Computed values

Task: estimate the r2SCAN+rVV10 result for SrTl(111) [Pm-3m] grown on ScAl3C3(0001) [P6_3/mmc].
Answer: shortest film–substrate distance 2.70 Å and dipole potential step across the interface 0.669 eV

Q: What does r2SCAN+rVV10 give for epsilon-Ti2N in P4_2/mnm (partner: sapphire(0001), face: (1 0 1))?
A: The work of adhesion to sapphire(0001) (r2SCAN+rVV10) is 2.15 J/m².

Q: What does r2SCAN+rVV10 give for AlInAs2(100) [P-4m2] [zincblende (110)] grown on CaS(100) [Fm-3m]?
A: The interface separation energy is 0.589 J/m², the shortest film–substrate distance is 2.38 Å and the dipole potential step across the interface is 1.44 eV.

Q: What does r2SCAN+rVV10 give for VNi3(112) [I4/mmm] grown on HfS2(0001) [P-3m1] (remark: this method failed a lab check: work of separation)?
A: The interface separation energy is 1.31 J/m².